{"formula": "PdRu3 (111)", "sg": "Pm-3m, cubic", "case": "17.5 Å thick", "xc": "r²SCAN+rVV10", "calculated band-gap energy [eV]": 0.00}
{"formula": "bismuth oxytelluride (Bi2O2Te)", "sg": "I4/mmm, tetragonal", "case": "(101) surface plane, 3.8 Å thick", "xc": "DFT-PBE", "surface energy σ [J m⁻²]": 0.40}
{"formula": "ZnGeBr6", "sg": "R3, rhombohedral", "xc": "PBEsol+D3", "bulk modulus B [GPa]": 22}
{"formula": "Ag2CuSn", "sg": "Pmn21", "case": "(100) surface, 4.6 Å film", "xc": "DFT-PBE", "N(E) within ~0.2 eV of EF [states/eV per atom]": 0.497}
{"formula": "Sc2CN", "sg": "P4/mmm, tetragonal", "xc": "DFT-PBE", "lattice parameter a [Å]": 3.251, "c [Å]": 4.591, "volumetric mass density [g/cm^3]": 3.967, "⟨dNN⟩ [Å]": 2.295, "smallest interatomic separation [Å]": 2.295}
{"formula": "BaCa2Sb2", "sg": "P-3m1", "case": "(11-20) surface, 7.6 Å film", "xc": "HSE06@PBE", "ionization potential (IP) [eV]": 4.08}
{"formula": "In3GaSb4", "sg": "P3m1", "xc": "PBE+D3", "N(E) within ~0.4 eV of EF [states/eV per atom]": 0.048}
{"formula": "chromium thiophosphate (CrPS4)", "case": "2D sheet", "xc": "DFT-PBE", "largest atomic spin magnetic moment [Bohr magnetons]": 2.671}